DFT results

Formula & Space group & Functional & Average distance d_avg from Ir to the 4 nearest atoms [Å] \\
\hline
V₆IrRh₃ & Amm2 & DFT (r2SCAN) & 2.519 \\
Dy2IrRu3Si4 & C222 & DFT (PBEsol) & 2.382 \\